Simulation summary

cubic Nb₃Sn (110) on an orthorhombic GdAlO₃ (001) substrate by r²SCAN+rVV10 -> d_min (film–substrate) 2.01 Å, interface dipole potential 0.28 eV
crystalline Ta₃VN₄ electrode on a-ZrO₂, with 4.5 interfacial O atoms per nm² by r2SCAN (remark: a learned potential made the glass) -> electrode work function (WF) after interface cleavage 6.043 eV
Co (0001) in contact with LiGaO₂ (010) (β-NaFeO2 structure) by r²SCAN+rVV10 (remark: this method failed a lab check: a work of adhesion's change between two substrates) -> W_sep 1.60 J/m^2, interfacial work of adhesion (bounded above by 2γ of the metal) 1.60 J/m^2, Young contact angle θY 112 degrees
La₃Nb electrode on a-HfO₂ by r²SCAN with HSE06 band edges (remark: a learned potential made the glass; doubtful) -> EF − Ev at the interface 4.642 eV